DFT results

| Formula | Theory | Remark | Dissociation energy at 0 K [eV] |
|---|---|---|---|
| gas-phase dissociation HfH(NMe2)2⁺ → HfH(NMe2)⁺ + NMe2 | ωB97M-V//ωB97X-D3(BJ) | not checked against measurements | 4.56 |